First-principles data

When ZrAl₂BaO₆ [#164] is calculated with DFT (r2SCAN) (remark: doubtful), the mean distance from the Ba site to its 6 nearest neighbours is 2.592 Å. When Ba₂Sb₂O₇ [#12] is calculated with DFT (PBEsol), the mean distance from the Ba site to its 6 nearest neighbours is 2.629 Å. We ran hybrid DFT (HSE06) on yavapaiite-type BaGeP₂O₈ and found that its mean distance from the Ba site to its 6 nearest neighbours is 2.808 Å. We ran r2SCAN+rVV10 on SnBa₂I₆ [#12] and found that its mean distance from the Ba site to its 6 nearest neighbours is 3.466 Å. When Ba₄O₃F₂ [#12] is calculated with DFT (r2SCAN), the mean distance from the Ba site to its 6 nearest neighbours is 2.713 Å. When ordered BaS₀.₈Se₀.₂ [#12] is calculated with DFT (r2SCAN), the mean distance from the Ba site to its 6 nearest neighbours is 3.235 Å. When Ta₂Ba₂O₇ [#12] is calculated with DFT (r2SCAN), the mean distance from the Ba site to its 6 nearest neighbours is 2.654 Å. We ran DFT (r2SCAN) on PbBaSr₂Te₄ [#10] and found that its mean distance from the Ba site to its 6 nearest neighbours is 3.444 Å. When SnPb₂BaTe₄ [#10] is calculated with DFT (r2SCAN), the mean distance from the Ba site to its 6 nearest neighbours is 3.408 Å.